Computed values

Within Meep, on r2SCAN, Hf$_{2}$RhIr (Cmcm) is found to have a contrast for dense lines and spaces on the mask of 93.3 % and a two-pitch best-focus delta of the mask of 6.8 nm. Within r2SCAN+rVV10, Au$_{3}$Sn$_{5}$P$_{6}$ (I-43m) is found to have a magnetization M of 0.0 μB/atom. Si5P3H3 (P63) was studied in DFT-r2SCAN, where its theoretical E$_{g}$ (direct) equals 2.64 eV. Ag$_{3}$SbTe$_{4}$ (I-42m) was studied in DFT-r2SCAN, where its density equals 5.97 g/cm3, its ΔE vs. competing phases equals 43 meV per atom, its cohesive energy per atom equals 2.58 eV per atom and its density of states at the Fermi level equals 0.10 per eV per atom. Hg2GeTe4 (I-4) was studied in DFT-r2SCAN, where its volume per atom equals 34 Å³/atom. Within DFT-PBEsol, Nb$_{2}$GaC MAX phase (P6$_{3}$/mmc) is found to have a density of 7.83 g/cm3, a ΔE vs. competing phases of -44 meV per atom and a density of states at the Fermi level of 0.44 per eV per atom. Experimentally, it has a density of 7.73 g/cm³ (theoretical density from lattice parameters). Within a learned potential, at 300 K with vibrations, on a structure that the potential relaxed and DFT didn't, La$_{3}$Ag$_{3}$Sb$_{4}$ (I-43d) is found to have a V(300 K) from an ML potential including phonons of 26.03 Å³/atom. Ga2Se5 (I4/m) was studied in HSEsol, where its magnetization M equals 0.0 μB/atom.